* Pd6Si (Cmcm, orthorhombic): r2SCAN surface energy of the lowest termination of the easiest face 1.46 J/m², work function of the lowest termination of the easiest face 4.74 eV, share of Pd in the easiest face as seen from above 94 %
* BaFe8CoSi4 (I4/mcm, tetragonal): r2SCAN surface energy of the lowest termination of the easiest face 0.83 J/m², work function of the lowest termination of the easiest face 2.02 eV
* Tl3Ta24S16 (P-1, triclinic): r2SCAN surface energy of the lowest termination of the easiest face 0.12 J/m², work function of the lowest termination of the easiest face 4.90 eV
* Ba2La2Cu5Au (P-3m1, trigonal): r2SCAN surface energy of the lowest termination of the easiest face 0.24 J/m², work function of the lowest termination of the easiest face 2.52 eV
* Fe7Rh2Ga (P4/mmm), element: Rh: r2SCAN surface energy of the lowest termination of the easiest face 1.87 J/m², work function of the lowest termination of the easiest face 3.92 eV, share of Rh in the easiest face as seen from above 0.00 %
* SrTh13RuS13 (P4/mmm): r2SCAN+rVV10 surface energy of the lowest termination of the easiest face 0.63 J/m², work function of the lowest termination of the easiest face 1.48 eV
* Mn4AlB5 (Cmcm): r2SCAN surface energy of the lowest termination of the easiest face 1.83 J/m², work function of the lowest termination of the easiest face 4.00 eV, share of Al in the easiest face as seen from above 87 %
* CsPt2Ge (P6_3/mmc, hexagonal): r2SCAN surface energy of the lowest termination of the easiest face 0.15 J/m², work function of the lowest termination of the easiest face 2.13 eV